Simulation summary

PBE gives neutral antisite Fe on the Pd sublattice in intermetallic FePd (space group No. 166) (supercell of 32 atoms) a mean outward NN displacement Δr around the defect of -0.034 angstrom and a largest atomic shift in the host crystal of 0.051 angstrom. r2SCAN predicts that a neutral Cl vacancy in PbCl2 (space group Fm-3m) (24-atom cell) has a mean outward NN displacement Δr around the defect of -0.009 angstrom and a largest atomic shift in the host crystal of 0.040 angstrom. PBE gives a neutral Mg-on-Zn antisite (site 3 of 4) in MgZn2O3 (space group Cm) (36-atom cell) a mean outward NN displacement Δr around the defect of -0.021 angstrom and a largest atomic shift in the host crystal of 0.036 angstrom. PBEsol gives a neutral Ta vacancy (next to 1 C and 5 N) in Ta3Nb3C2N4 (space group Cm) (36-atom cell) a mean outward NN displacement Δr around the defect of 0.096 angstrom and a largest atomic shift in the host crystal of 0.129 angstrom. PBE predicts that a neutral La vacancy in rock-salt LaSe (space group Fm-3m) (32-atom cell) has a mean outward NN displacement Δr around the defect of -0.020 angstrom and a largest atomic shift in the host crystal of 0.020 angstrom. PBE predicts that a neutral Sn vacancy in SnSi2Ge3 (space group P3m1) (24-atom cell) has a mean outward NN displacement Δr around the defect of -0.378 angstrom and a largest atomic shift in the host crystal of 0.594 angstrom. PBEsol predicts that a neutral Se vacancy in SnGeSSe (space group No. 160) (supercell of 28 atoms) has a mean outward NN displacement Δr around the defect of -0.019 angstrom and a largest atomic shift in the host crystal of 0.420 angstrom. PBEsol predicts that a neutral P vacancy (next to 2 Al and 2 In) in InAl2P3 (indium aluminum phosphide) (space group No. 44) (supercell of 30 atoms) has a mean outward NN displacement Δr around the defect of -0.212 angstrom and a largest atomic shift in the host crystal of 0.482 angstrom. PBE gives neutral antisite S on the Se sublattice in La2SSe2 (space group No. 187) (supercell of 35 atoms) a mean outward NN displacement Δr around the defect of -0.066 angstrom and a largest atomic shift in the host crystal of 0.379 angstrom. PBE gives a neutral S vacancy (site 1 of 6) in MgZn5S6 (space group Cm) (36-atom cell) a mean outward NN displacement Δr around the defect of -0.218 angstrom and a largest atomic shift in the host crystal of 0.560 angstrom. PBE predicts that a neutral Nb vacancy in FeNbO4 (iron niobium oxide) (space group No. 65) (supercell of 36 atoms) has a mean outward NN displacement Δr around the defect of 0.206 angstrom and a largest atomic shift in the host crystal of 0.316 angstrom. PBE+D3(BJ) predicts that a neutral Zr vacancy in ZrSe3 (zirconium selenide) (space group No. 11) (supercell of 32 atoms) has a mean outward NN displacement Δr around the defect of -0.015 angstrom and a largest atomic shift in the host crystal of 0.456 angstrom. PBE gives a neutral Bi vacancy in intermetallic Rb3Bi (space group No. 194) (supercell of 24 atoms) a mean outward NN displacement Δr around the defect of 0.142 angstrom and a largest atomic shift in the host crystal of 0.430 angstrom. r2SCAN gives a neutral Na vacancy in NaYS2 (sodium yttrium sulfide) (space group No. 166) (supercell of 28 atoms) a mean outward NN displacement Δr around the defect of 0.048 angstrom and a largest atomic shift in the host crystal of 0.049 angstrom. r2SCAN predicts that neutral antisite Cd on the Te sublattice (next to 3 Mg and 1 Zn) in MgCdZnTe3 (magnesium cadmium zinc telluride) (space group No. 156) (supercell of 24 atoms) has a mean outward NN displacement Δr around the defect of 0.088 angstrom and a largest atomic shift in the host crystal of 0.132 angstrom. LDA gives neutral antisite Pt on the Co sublattice in intermetallic MnCoPt3Ni3 (space group No. 115) (supercell of 32 atoms) a mean outward NN displacement Δr around the defect of 0.045 angstrom and a largest atomic shift in the host crystal of 0.065 angstrom.